Formula & System & Theory & Remark & Ionic polarisation using formal charges [μC cm⁻²] \\
\hline
Gd/Ta co-substituted anatase TiO2 with 1 Gd and 1 Ta on the Ti sublattice per 16 f.u. & energetically preferred among sampled configurations, mechanically free, P1 structure, axes a ≤ b of the anatase parent cell & GGA-PBEsol & not checked against measurements; the cell is polar, so this may be a frozen ferroelectric's response; includes local shifts around the defects & 3.2 \\
TiO2:Al (rutile, 2 Al_Ti + 1 V_O in 8 f.u.) & (101) film strained to lattice-match RuO2, minimum-energy configuration among those sampled, P1 space group, ideal rutile coordinate system & DFT-LDA & not checked against measurements; the film keeps a shear from its dopants' order; undoped rutile TiO2 comes out much too soft; includes local shifts around the defects & 10.8 \\